hydroxylated β-Ga2O3(010), with 5.8 terminal OH and 5.8 bridging OH per nm², W atom (in F5W; bonded to 5 F, and to O of the surface) of the adsorbed product of the step O-H* + WF6 → O-WF5* + HF, coverage 0.73 per nm² by r²SCAN+rVV10 (remark: the product may have lower forms) → shortest bond length W-F 1.84 Å, longest bond length W-F 1.92 Å, bond length W-O (to the surface) 1.78 Å, height above the adsorbate-free surface's top heavy atom 1.0 Å
α-cristobalite SiO2(101) with 4.9 single silanols per nm², W atom (in F4H3N2W; bonded to 4 F and 2 N, and to O of the surface) of the adsorbed product of the step O-WF5* + N2H4 → O-WF4(NHNH2)* + HF (earlier: WF6 binds at O-H and loses F as HF), coverage 0.61 per nm² by r²SCAN+rVV10 (remark: the product may have lower forms) → shortest bond length W-F 1.86 Å, longest bond length W-F 1.94 Å, shortest bond length W-N 1.94 Å, longest bond length W-N 2.17 Å, bond length W-O (to the surface) 1.86 Å, height above the adsorbate-free surface's top heavy atom 1.8 Å